Calculations on a layer of adsorbed CH3CH(CH3)O on aluminum-terminated Al3Ti (110) (simulation cell of 1.4 nm² in the surface plane) with optB88-vdW//rev-vdW-DF2 (remark: not checked against measurements; the surface itself rearranges; may be far too high, as forms that rebuild the surface were set aside) yield a mean formation energy per adsorbate at 6.4 per nm², referenced to CH4(g), H2O(g) and H2(g) of 1.16 eV.
With r²SCAN+rVV10//rev-vdW-DF2, we obtain for an adlayer of MoCp on Si-terminated hexagonal MoSi2(10-11) (simulation cell of 1.78 nm² in the surface plane) (remark: not checked against measurements; the surface itself rearranges; at best metastable in rev-vdW-DF2; may be too high, as it was run without spin; may be far too high, as forms that rebuild the surface were set aside) an average formation energy per adsorbate with respect to solid Mo, CH4 gas and H2 gas, 5.6 adsorbates/nm² of 6.49 eV.
With optB88-vdW//rev-vdW-DF2, we obtain for C adatom overlayer on Ir(111) (simulation cell of 1.03 nm² in the surface plane) an E_form per adsorbate (mean, 1.0 nm⁻², reference states CH4(g), H2(g)) of 1.46 eV, an E_form per adsorbate (mean, 3.9 nm⁻², reference states CH4(g), H2(g)) of 1.61 eV, an E_form per adsorbate (mean, 5.8 nm⁻², reference states CH4(g), H2(g)) of 1.83 eV, an E_form per adsorbate (mean, 6.8 nm⁻², reference states CH4(g), H2(g)) of 1.93 eV, an E_form per adsorbate (mean, 7.8 nm⁻², reference states CH4(g), H2(g)) of 2.08 eV and an E_form per adsorbate (mean, 9.7 nm⁻², reference states CH4(g), H2(g)) of 2.35 eV.
Calculations on C adatom overlayer on Ni(111) (simulation cell of 0.85 nm² in the surface plane) with rev-vdW-DF2 (remark: not checked against measurements; the surface itself rearranges; at best metastable in rev-vdW-DF2; may be far too high, as forms that rebuild the surface were set aside) yield an E_form per adsorbate (mean, 11.8 nm⁻², reference states CH4(g), H2(g)) of 1.68 eV.
With rev-vdW-DF2, we obtain for a NH2 adsorbate layer on Si-terminated PtSi(011), indexed with b < a < c (simulation cell of 1.58 nm² in the surface plane) (remark: not checked against measurements; the surface itself rearranges; lies above a mixture of thinner and denser layers in rev-vdW-DF2) an E_form per adsorbate (mean, 7.0 nm⁻², reference states NH3(g), H2(g)) of -0.82 eV and an E_form per adsorbate (mean, 7.6 nm⁻², reference states NH3(g), H2(g)) of -0.78 eV.
With optB88-vdW//rev-vdW-DF2, we obtain for F adatom overlayer on Co(0001) (simulation cell of 0.85 nm² in the surface plane) (remark: not checked against measurements) an average formation energy per adsorbate with respect to F2 gas, 15.3 adsorbates/nm² of -2.95 eV and an average formation energy per adsorbate with respect to F2 gas, 18.8 adsorbates/nm² of -2.73 eV.
Calculations on atomic Si on the Si-terminated CoSi2(111) surface (simulation cell of 1.12 nm² in the surface plane) with RPBE//rev-vdW-DF2 (remark: not checked against measurements; lies above a mixture of thinner and denser layers in rev-vdW-DF2) yield an E_form per adsorbate (mean, 2.7 nm⁻², reference states SiH4(g), H2(g)) of -0.08 eV, an E_form per adsorbate (mean, 5.4 nm⁻², reference states SiH4(g), H2(g)) of 0.10 eV, an E_form per adsorbate (mean, 8.1 nm⁻², reference states SiH4(g), H2(g)) of 0.04 eV, an E_form per adsorbate (mean, 10.8 nm⁻², reference states SiH4(g), H2(g)) of 0.01 eV and an E_form per adsorbate (mean, 13.5 nm⁻², reference states SiH4(g), H2(g)) of -0.04 eV.
Calculations on an adlayer of C2H5 on Al/Ir-terminated IrAl(110) (1.02 nm² cell) with RPBE//rev-vdW-DF2 (remark: not checked against measurements) yield an E_form per adsorbate (mean, 6.8 nm⁻², reference states CH4(g), H2(g)) of 2.20 eV, an E_form per adsorbate (mean, 7.8 nm⁻², reference states CH4(g), H2(g)) of 2.40 eV and an E_form per adsorbate (mean, 8.8 nm⁻², reference states CH4(g), H2(g)) of 2.79 eV.
With RPBE//rev-vdW-DF2, we obtain for atomic iodine adsorbed as a layer on Al/Sc-terminated Al3Sc(111) (simulation cell of 1.16 nm² in the surface plane) (remark: not checked against measurements) an average formation energy per adsorbate with respect to I2 gas, 0.9 adsorbates/nm² of -1.52 eV, an average formation energy per adsorbate with respect to I2 gas, 1.7 adsorbates/nm² of -1.52 eV, an average formation energy per adsorbate with respect to I2 gas, 2.6 adsorbates/nm² of -1.49 eV, an average formation energy per adsorbate with respect to I2 gas, 3.4 adsorbates/nm² of -1.47 eV, an average formation energy per adsorbate with respect to I2 gas, 4.3 adsorbates/nm² of -1.37 eV and an average formation energy per adsorbate with respect to I2 gas, 5.2 adsorbates/nm² of -1.30 eV.
With rev-vdW-DF2, we obtain for CH3CH(CH2)CH3-covered Al/Co-terminated CoAl(110) (simulation cell of 0.91 nm² in the surface plane) (remark: not checked against measurements) an E_form per adsorbate (mean, 1.1 nm⁻², reference states CH4(g), H2(g)) of 1.97 eV, an E_form per adsorbate (mean, 2.2 nm⁻², reference states CH4(g), H2(g)) of 1.95 eV, an E_form per adsorbate (mean, 3.3 nm⁻², reference states CH4(g), H2(g)) of 2.00 eV, an E_form per adsorbate (mean, 4.4 nm⁻², reference states CH4(g), H2(g)) of 2.04 eV and an E_form per adsorbate (mean, 5.5 nm⁻², reference states CH4(g), H2(g)) of 2.69 eV.
Calculations on adsorbed CH2CHCH2 on the (111) surface of platinum (simulation cell of 1.29 nm² in the surface plane) with RPBE//rev-vdW-DF2 yield an E_form per adsorbate (mean, 0.8 nm⁻², reference states CH4(g), H2(g)) of 2.94 eV, an E_form per adsorbate (mean, 1.6 nm⁻², reference states CH4(g), H2(g)) of 3.02 eV, an E_form per adsorbate (mean, 2.3 nm⁻², reference states CH4(g), H2(g)) of 3.08 eV, an E_form per adsorbate (mean, 3.1 nm⁻², reference states CH4(g), H2(g)) of 3.18 eV, an E_form per adsorbate (mean, 3.9 nm⁻², reference states CH4(g), H2(g)) of 3.42 eV and an E_form per adsorbate (mean, 4.7 nm⁻², reference states CH4(g), H2(g)) of 3.78 eV.
With optB88-vdW//rev-vdW-DF2, we obtain for O adatom overlayer on Ru(10-11) (simulation cell of 0.93 nm² in the surface plane) an average formation energy per adsorbate with respect to O2 gas, 1.1 adsorbates/nm² of -3.14 eV, an average formation energy per adsorbate with respect to O2 gas, 4.3 adsorbates/nm² of -3.06 eV, an average formation energy per adsorbate with respect to O2 gas, 7.6 adsorbates/nm² of -2.89 eV, an average formation energy per adsorbate with respect to O2 gas, 9.7 adsorbates/nm² of -2.69 eV, an average formation energy per adsorbate with respect to O2 gas, 11.9 adsorbates/nm² of -2.48 eV and an average formation energy per adsorbate with respect to O2 gas, 15.1 adsorbates/nm² of -2.18 eV.
Calculations on an adlayer of CN on Al-terminated γ-TiAl(110) (1.37 nm² cell) with r²SCAN+rVV10//rev-vdW-DF2 (remark: not checked against measurements; the surface itself rearranges; at best metastable in rev-vdW-DF2; lies above a mixture of thinner and denser layers in rev-vdW-DF2; may be far too high, as forms that rebuild the surface were set aside; the slab's lower magnetic state isn't used) yield a mean formation energy per adsorbate at 10.2 per nm², referenced to CH4(g), NH3(g) and H2(g) of 1.77 eV and a mean formation energy per adsorbate at 13.9 per nm², referenced to CH4(g), NH3(g) and H2(g) of 1.90 eV.
With RPBE//rev-vdW-DF2, we obtain for a layer of adsorbed SiH on silicon-terminated Mo5Si3 (110) (simulation cell of 1.01 nm² in the surface plane) (remark: not checked against measurements; at best metastable in rev-vdW-DF2; lies above a mixture of thinner and denser layers in rev-vdW-DF2) an E_form per adsorbate (mean, 14.9 nm⁻², reference states SiH4(g), H2(g)) of 0.44 eV.
With rev-vdW-DF2, we obtain for an adlayer of CH on N/Ti-terminated TiN(100) (1.07 nm² cell) (remark: not checked against measurements) an E_form per adsorbate (mean, 0.9 nm⁻², reference states CH4(g), H2(g)) of 2.41 eV, an E_form per adsorbate (mean, 3.7 nm⁻², reference states CH4(g), H2(g)) of 2.38 eV, an E_form per adsorbate (mean, 5.6 nm⁻², reference states CH4(g), H2(g)) of 2.39 eV, an E_form per adsorbate (mean, 7.5 nm⁻², reference states CH4(g), H2(g)) of 2.40 eV, an E_form per adsorbate (mean, 9.3 nm⁻², reference states CH4(g), H2(g)) of 2.44 eV and an E_form per adsorbate (mean, 11.2 nm⁻², reference states CH4(g), H2(g)) of 2.46 eV.
With optB88-vdW//rev-vdW-DF2, we obtain for atomic Ni adsorbed on Ni/Si-terminated NiSi(111) (simulation cell of 1.16 nm² in the surface plane) (remark: not checked against measurements) a mean energy of formation per adsorbate from Ni(s) at 0.9 per nm² of -0.49 eV, a mean energy of formation per adsorbate from Ni(s) at 2.6 per nm² of -0.51 eV, a mean energy of formation per adsorbate from Ni(s) at 5.2 per nm² of -0.31 eV and a mean energy of formation per adsorbate from Ni(s) at 7.8 per nm² of -0.20 eV.
With r²SCAN+rVV10//rev-vdW-DF2, we obtain for a layer of adsorbed CH2CHCH2 on silicon-terminated NiSi2 (111) (simulation cell of 1.15 nm² in the surface plane) (remark: not checked against measurements; the surface itself rearranges; a forced packing, past saturation) an E_form per adsorbate (mean, 8.7 nm⁻², reference states CH4(g), H2(g)) of 3.56 eV and an E_form per adsorbate (mean, 9.5 nm⁻², reference states CH4(g), H2(g)) of 4.04 eV.
Calculations on atomic fluorine adsorbed as a layer on Al/Ni-terminated NiAl(110) (simulation cell of 0.94 nm² in the surface plane) with RPBE//rev-vdW-DF2 (remark: not checked against measurements; lies above a mixture of thinner and denser layers in rev-vdW-DF2) yield an average formation energy per adsorbate with respect to F2 gas, 4.3 adsorbates/nm² of -3.45 eV, an average formation energy per adsorbate with respect to F2 gas, 6.4 adsorbates/nm² of -3.44 eV, an average formation energy per adsorbate with respect to F2 gas, 8.5 adsorbates/nm² of -3.43 eV and an average formation energy per adsorbate with respect to F2 gas, 10.7 adsorbates/nm² of -3.39 eV.
With optB88-vdW//rev-vdW-DF2, we obtain for a layer of H atoms adsorbed on Sc/Si-terminated ScSi(010) (lattice constants c < a < b) (simulation cell of 1.16 nm² in the surface plane) (remark: not checked against measurements) an average formation energy per adsorbate with respect to H2 gas, 0.9 adsorbates/nm² of -0.41 eV, an average formation energy per adsorbate with respect to H2 gas, 2.6 adsorbates/nm² of -0.41 eV, an average formation energy per adsorbate with respect to H2 gas, 5.2 adsorbates/nm² of -0.28 eV, an average formation energy per adsorbate with respect to H2 gas, 6.9 adsorbates/nm² of -0.21 eV, an average formation energy per adsorbate with respect to H2 gas, 9.5 adsorbates/nm² of -0.17 eV and an average formation energy per adsorbate with respect to H2 gas, 12.0 adsorbates/nm² of -0.14 eV.
Calculations on an adlayer of SiF on Rh(111) (1.01 nm² cell) with RPBE//rev-vdW-DF2 (remark: at best metastable in rev-vdW-DF2; lies above a mixture of thinner and denser layers in rev-vdW-DF2) yield a mean formation energy per adsorbate at 13.9 per nm², referenced to HF(g), SiH4(g) and H2(g) of -1.42 eV.
Calculations on a layer of I adatoms on the Si-terminated TiSi(210) surface (b < c < a setting) (simulation cell of 0.97 nm² in the surface plane) with rev-vdW-DF2 (remark: not checked against measurements) yield an average formation energy per adsorbate with respect to I2 gas, 1.0 adsorbates/nm² of -1.60 eV, an average formation energy per adsorbate with respect to I2 gas, 3.1 adsorbates/nm² of -1.65 eV, an average formation energy per adsorbate with respect to I2 gas, 4.1 adsorbates/nm² of -1.67 eV, an average formation energy per adsorbate with respect to I2 gas, 5.1 adsorbates/nm² of -1.57 eV, an average formation energy per adsorbate with respect to I2 gas, 6.2 adsorbates/nm² of -1.52 eV and an average formation energy per adsorbate with respect to I2 gas, 7.2 adsorbates/nm² of -1.47 eV.
Calculations on adsorbed O atoms on the Ni-terminated δ-Ni2Si(100) facet (b < a < c setting) (simulation cell of 1.05 nm² in the surface plane) with RPBE//rev-vdW-DF2 (remark: not checked against measurements) yield an average formation energy per adsorbate with respect to O2 gas, 1.0 adsorbates/nm² of -2.31 eV, an average formation energy per adsorbate with respect to O2 gas, 3.8 adsorbates/nm² of -2.27 eV and an average formation energy per adsorbate with respect to O2 gas, 5.7 adsorbates/nm² of -2.16 eV.
Calculations on an adlayer of OH on Si-terminated NbSi2(10-12) (1.53 nm² cell) with RPBE//rev-vdW-DF2 (remark: not checked against measurements) yield an E_form per adsorbate (mean, 0.7 nm⁻², reference states H2O(g), H2(g)) of -0.83 eV, an E_form per adsorbate (mean, 2.0 nm⁻², reference states H2O(g), H2(g)) of -0.83 eV and an E_form per adsorbate (mean, 3.9 nm⁻², reference states H2O(g), H2(g)) of -0.73 eV.
With r²SCAN+rVV10//rev-vdW-DF2, we obtain for Si-terminated C49-TiSi2(021) (unit cell with a < c < b) with an adsorbed layer of SiH (simulation cell of 1.36 nm² in the surface plane) (remark: not checked against measurements) an E_form per adsorbate (mean, 0.7 nm⁻², reference states SiH4(g), H2(g)) of -0.69 eV, an E_form per adsorbate (mean, 2.2 nm⁻², reference states SiH4(g), H2(g)) of -0.70 eV, an E_form per adsorbate (mean, 3.7 nm⁻², reference states SiH4(g), H2(g)) of -0.57 eV, an E_form per adsorbate (mean, 5.9 nm⁻², reference states SiH4(g), H2(g)) of -0.48 eV, an E_form per adsorbate (mean, 7.4 nm⁻², reference states SiH4(g), H2(g)) of -0.48 eV and an E_form per adsorbate (mean, 9.6 nm⁻², reference states SiH4(g), H2(g)) of -0.41 eV.
Calculations on an adlayer of atomic Br on W(110) (1.14 nm² cell) with rev-vdW-DF2 yield an average formation energy per adsorbate with respect to Br2 gas, 0.9 adsorbates/nm² of -2.66 eV, an average formation energy per adsorbate with respect to Br2 gas, 2.6 adsorbates/nm² of -2.68 eV, an average formation energy per adsorbate with respect to Br2 gas, 3.5 adsorbates/nm² of -2.70 eV, an average formation energy per adsorbate with respect to Br2 gas, 5.3 adsorbates/nm² of -2.62 eV, an average formation energy per adsorbate with respect to Br2 gas, 7.0 adsorbates/nm² of -2.47 eV and an average formation energy per adsorbate with respect to Br2 gas, 7.9 adsorbates/nm² of -2.34 eV.
Calculations on an adlayer of CH3C on Cu(111) (0.9 nm² cell) with RPBE//rev-vdW-DF2 yield an E_form per adsorbate (mean, 7.8 nm⁻², reference states CH4(g), H2(g)) of 3.78 eV and an E_form per adsorbate (mean, 8.9 nm⁻², reference states CH4(g), H2(g)) of 3.92 eV.
Calculations on CN adlayer on the Ru/Si-terminated RuSi(110) surface (CsCl structure) (simulation cell of 0.97 nm² in the surface plane) with RPBE//rev-vdW-DF2 (remark: not checked against measurements; lies above a mixture of thinner and denser layers in rev-vdW-DF2) yield a mean formation energy per adsorbate at 5.1 per nm², referenced to CH4(g), NH3(g) and H2(g) of 3.30 eV.
With RPBE//rev-vdW-DF2, we obtain for an adlayer of TaCp on Si-terminated TaSi2(10-12) (simulation cell of 2.04 nm² in the surface plane) (remark: not checked against measurements) an average formation energy per adsorbate with respect to solid Ta, CH4 gas and H2 gas, 0.5 adsorbates/nm² of 4.70 eV, an average formation energy per adsorbate with respect to solid Ta, CH4 gas and H2 gas, 1.0 adsorbates/nm² of 4.72 eV and an average formation energy per adsorbate with respect to solid Ta, CH4 gas and H2 gas, 1.5 adsorbates/nm² of 4.94 eV.
Calculations on adsorbed CH on the (110) surface of molybdenum (simulation cell of 1.12 nm² in the surface plane) with r²SCAN+rVV10//rev-vdW-DF2 (remark: at best metastable in rev-vdW-DF2; lies above a mixture of thinner and denser layers in rev-vdW-DF2) yield an E_form per adsorbate (mean, 12.5 nm⁻², reference states CH4(g), H2(g)) of 1.06 eV.
With optB88-vdW//rev-vdW-DF2, we obtain for atomic carbon adsorbed as a layer on Al/Rh-terminated RhAl(110) (simulation cell of 1.01 nm² in the surface plane) (remark: not checked against measurements; the surface itself rearranges; at best metastable in rev-vdW-DF2; lies above a mixture of thinner and denser layers in rev-vdW-DF2) an E_form per adsorbate (mean, 8.9 nm⁻², reference states CH4(g), H2(g)) of 3.39 eV.
Calculations on the (001) facet of θ-CuAl2, Al-terminated, with adsorbed CH3CH(CH2)CH3 (simulation cell of 1.46 nm² in the surface plane) with RPBE//rev-vdW-DF2 (remark: not checked against measurements) yield an E_form per adsorbate (mean, 0.7 nm⁻², reference states CH4(g), H2(g)) of 3.00 eV, an E_form per adsorbate (mean, 1.4 nm⁻², reference states CH4(g), H2(g)) of 3.02 eV and an E_form per adsorbate (mean, 2.7 nm⁻², reference states CH4(g), H2(g)) of 3.04 eV.
With rev-vdW-DF2, we obtain for Cp-covered Co/Si-terminated CoSi(100) (simulation cell of 1.56 nm² in the surface plane) (remark: not checked against measurements) an E_form per adsorbate (mean, 5.1 nm⁻², reference states CH4(g), H2(g)) of 5.93 eV.